Calculated properties

Mg<sub>2</sub>LaNbO<sub>6</sub> [R3, rhombohedral] / DFT-r2SCAN / static dielectric constant ε<sub>0</sub>: 19.3
Ag<sub>2</sub>InAlS<sub>2</sub>Se<sub>2</sub> [C2, monoclinic] / PET-OMat-S (machine-learned potential) / B<sub>0</sub>: 51 GPa
BeZnSnSiAs4 [I-4] / PET-MAD-S 1.6+D3(BJ) (machine-learned potential) / c<sub>44</sub>: 56.48 GPa / maximum phonon frequency at Γ (simulation cell): 504.0 cm⁻¹ / E<sub>mix</sub> (ref. Be<sub>2</sub>SnSiAs<sub>4</sub> and Zn<sub>2</sub>SnSiAs<sub>4</sub>, both I-4): 13.50 meV/atom / ν<sub>VRH</sub>: 0.239 / polycrystalline longitudinal sound velocity: 5.046 km/s / aggregate shear-wave velocity V<sub>S</sub>: 2.957 km/s
Sr<sub>2</sub>ZnSe<sub>2</sub>F<sub>2</sub> [P-4m2, tetragonal] / DFT-PBEsol / B<sub>0</sub>: 58 GPa
Ba2Y2LiAg3 [I4mm] / r2SCAN+SOC / atomic volume: 28.9 Å³/atom
Cu<sub>6</sub>AlGa [P-6m2, hexagonal] / SCAN+rVV10 / formation energy from the elements: -0.19 eV atom⁻¹
Rh<sub>5</sub>Cd [P4/mmm, tetragonal] / DFT-HSE06 / atomic volume: 14.4 Å³/atom
TiGeSi [Cmmm, orthorhombic] / HISS+SOC / N(E) within ~0.2 eV of E<sub>F</sub>: 0.428 states/eV per atom